DFT results

Within r²SCAN+rVV10, Fe_6/m-HfO2(-111) with 2.3 terminal OH/nm² and 2.3 bridging OH/nm² (unreacted with the surface) (remark: this method missed its lab check; rests on an intact structure that is metastable against reacting with the surface; the flat form isn't level) is found to have an energy change on going from the flat-lying to the heaped or upright form of -1.41 eV. Within HSE06+D3(BJ)//r²SCAN+rVV10, a cluster of 4 In atoms on the clean rutile TiO2(110) surface (unreacted with the surface) (remark: the same calculation in r2SCAN+rVV10 missed its lab check; a larger cell may hold a lower, longer shape; the program warned about an electronic state; depends on the slab's thickness) is found to have an energy change on going from the flat-lying to the heaped or upright form of 0.45 eV. a cluster of 4 In atoms on a MoTe2 monolayer (unreacted with the surface) was studied in r²SCAN+rVV10 (remark: this method missed its lab check), where its energy change on going from the flat-lying to the heaped or upright form equals 0.67 eV. a 2-atom Zn cluster on Al(111) (unreacted with the surface) was studied in GGA-PBEsol (remark: the same calculation in r2SCAN+rVV10 missed its lab check), where its energy change on going from the flat-lying to the heaped or upright form equals 0.75 eV. 3-atom Sb cluster on the clean buckled-dimer Ge(100)-p(2×2) surface (unreacted with the surface) was studied in r²SCAN+rVV10 (remark: this method missed its lab check), where its energy change on going from the flat-lying to the heaped or upright form equals 0.55 eV. a 3-atom Sb cluster on the β-Si3N4(10-10) surface terminated by 4.5 NH2 and 4.5 NH per nm² (unreacted with the surface) was studied in GGA-PBEsol (remark: the same calculation in r2SCAN+rVV10 missed its lab check), where its energy change on going from the flat-lying to the heaped or upright form equals -0.11 eV. Within GGA-PBEsol, a 6-atom Nb cluster on α-cristobalite SiO2(101) with 4.9 single silanols per nm² (unreacted with the surface) (remark: the same calculation in r2SCAN+rVV10 missed its lab check; rests on an intact structure that is metastable against reacting with the surface; the flat form isn't level) is found to have an energy change on going from the flat-lying to the heaped or upright form of -2.62 eV. a supported Mg_5 cluster on bare RuO2(110) (unreacted with the surface) was studied in r²SCAN+rVV10 (remark: this method missed its lab check; a larger cell may hold a lower, longer shape; rests on an intact structure that is metastable against reacting with the surface; the slab's magnetism may be an artefact), where its energy change on going from the flat-lying to the heaped or upright form equals 1.65 eV. Within RPBE, manganese cluster containing 6 atoms, supported on tantalum(110) (unreacted with the surface) (remark: the same calculation in r2SCAN+rVV10 missed its lab check; its magnetic state differs between methods) is found to have an energy change on going from the flat-lying to the heaped or upright form of 1.00 eV. Within RPBE, magnesium cluster containing 4 atoms, supported on silver(111) (unreacted with the surface) (remark: the same calculation in r2SCAN+rVV10 missed its lab check) is found to have an energy change on going from the flat-lying to the heaped or upright form of 0.50 eV. a 4-atom Mn cluster on bare Ta-terminated θ-TaN(0001) (unreacted with the surface) was studied in r²SCAN+rVV10 (remark: this method missed its lab check; the slab's magnetism may be an artefact), where its energy change on going from the flat-lying to the heaped or upright form equals 1.66 eV. Within r²SCAN+rVV10, Zn_5 on bare wz-ZnO(10-10) (unreacted with the surface) (remark: this method missed its lab check) is found to have an energy change on going from the flat-lying to the heaped or upright form of 0.35 eV. a supported Sb_4 cluster on bare MgO(100) (unreacted with the surface) was studied in GGA-PBEsol (remark: the same calculation in r2SCAN+rVV10 missed its lab check), where its energy change on going from the flat-lying to the heaped or upright form equals -1.35 eV. the Pd_5 cluster on a 1T-SnS2 monolayer (unreacted with the surface) was studied in r²SCAN+rVV10 (remark: this method missed its lab check; rests on an intact structure that is metastable against reacting with the surface; the flat form isn't level), where its energy change on going from the flat-lying to the heaped or upright form equals 0.77 eV. Within HSE06+D3(BJ)//r²SCAN+rVV10, a cluster of 6 Fe atoms on a MoSe2 monolayer (unreacted with the surface) (remark: the same calculation in r2SCAN+rVV10 missed its lab check; rests on an intact structure that is metastable against reacting with the surface; the flat form isn't level) is found to have an energy change on going from the flat-lying to the heaped or upright form of -0.48 eV. a supported Mn_5 cluster on bare GaAs(110) (unreacted with the surface) was studied in rev-vdW-DF2 (remark: the same calculation in r2SCAN+rVV10 missed its lab check; a larger cell may hold a lower, longer shape; the flat form isn't level), where its energy change on going from the flat-lying to the heaped or upright form equals 0.44 eV. Within GGA-PBEsol, Sb_6 cluster on TiN(111) with O at 100% of the next-layer N sites (unreacted with the surface) (remark: the same calculation in r2SCAN+rVV10 missed its lab check; an idealized termination; the flat form isn't level) is found to have an energy change on going from the flat-lying to the heaped or upright form of -1.84 eV. the m-WO3(001)-supported Cu_4 cluster (bare support) (unreacted with the surface) was studied in r²SCAN+rVV10 (remark: this method missed its lab check; the flat form isn't level), where its energy change on going from the flat-lying to the heaped or upright form equals 0.03 eV. a 3-atom Nb cluster on bare GaN(10-10) (unreacted with the surface) was studied in r²SCAN+rVV10 (remark: this method missed its lab check; the flat form isn't level), where its energy change on going from the flat-lying to the heaped or upright form equals 1.50 eV. a 6-atom Co cluster on bare RuAl(110) (unreacted with the surface) was studied in GGA-PBEsol (remark: the same calculation in r2SCAN+rVV10 missed its lab check), where its energy change on going from the flat-lying to the heaped or upright form equals 0.59 eV. Within RPBE, supported Ni_4 on the bare CoSi2(111) surface terminated by the Si-Co-Si trilayer (unreacted with the surface) (remark: the same calculation in r2SCAN+rVV10 missed its lab check; the flat form isn't level) is found to have an energy change on going from the flat-lying to the heaped or upright form of 4.08 eV.